Calculated properties

- o-hafnium oxide in #29, Zr atom occupying a Hf lattice site complexed with a Si atom occupying a Hf lattice site, charge +1, spin 1/2, about C1 symmetry, nucleus: Zr with 7 O at 2.00 to 2.71 Å, part of the defect, 2.71 Å from the atom with the most spin: HSE06 hybrid DFT (remark: the electron may be partly the host's own; the isotropic part lacks core polarization) ⁹¹Zr anisotropic hyperfine coupling constant b (A∥ = a + 2b) -0.44 MHz
- monoclinic zirconia, Mg atom occupying a Zr lattice site complexed with a C atom occupying an O lattice site, charge -1, spin 1/2, on the O site with 3 Zr at a mean 2.09 Å, about C1 symmetry, nucleus: Zr with 6 O at 2.10 to 2.29 Å and 1 C at 2.38 Å, 2.38 Å from the atom with the most spin: r2SCAN on HSE06 geometries (remark: this charge is never the stable one; the isotropic part lacks core polarization; in a test radical the isotropic part was over 25% off the all-electron value) ⁹¹Zr anisotropic hyperfine coupling constant b (A∥ = a + 2b) -9.41 MHz
- HZO in #7, Ta atom occupying a Hf lattice site complexed with a La atom occupying a Hf lattice site, polar orthorhombic phase, Hf and Zr in alternate (001) planes, charge +1, spin 1/2, about C1 symmetry, nucleus: Zr with 7 O at 2.03 to 2.29 Å, 4.03 Å from the atom with the most spin: PBEsol on HSE06 geometries (remark: a lower, rearranged state exists; the isotropic part lacks core polarization) ⁹¹Zr anisotropic hyperfine coupling constant b (A∥ = a + 2b) -5.70 MHz
- β-Ga2O3 in C2/m, Li on Ga's site next to Zr on Ga's site, charge 0, spin 1/2, on the Ga site with 4 O at a mean 1.84 Å and the Ga site with 6 O at a mean 2.00 Å, about C1 symmetry, nucleus: Zr with 6 O at 1.92 to 2.29 Å, part of the defect, 4.48 Å from the atom with the most spin: HSE06 hybrid DFT (remark: the isotropic part lacks core polarization) ⁹¹Zr anisotropic hyperfine coupling constant b (A∥ = a + 2b) -0.15 MHz
- zircon (ZrSiO₄), Zr monovacancy complexed with a F atom occupying an O lattice site, charge 0, spin 1/2, about C1 symmetry, nucleus: Zr with 8 O at 1.98 to 2.41 Å, 2.41 Å from the atom with the most spin: HSE06 hybrid DFT (remark: this charge is never the stable one; the isotropic part lacks core polarization) ⁹¹Zr anisotropic hyperfine coupling constant b (A∥ = a + 2b) 0.27 MHz
- wurtzite aluminum nitride, Zr atom occupying an Al lattice site complexed with a Zn atom occupying an Al lattice site, charge -1, spin 1/2, about Cs symmetry, nucleus: Zr with 5 N at 1.99 to 2.70 Å, part of the defect and with the most spin: r2SCAN on HSE06 geometries (remark: hardly checked against measurements for such a metal; the orbital term is left out, and may be large; the isotropic part lacks core polarization; in a test radical the isotropic part was over 25% off the all-electron value) ⁹¹Zr anisotropic hyperfine coupling constant b (A∥ = a + 2b) 17.2 MHz